First-principles data

CaPtP (space group P63/mmc), (11-20) surface, 8.0 Å film / GGA-PBEsol / density of states within about 0.2 eV of the Fermi energy 0.705 states/eV per atom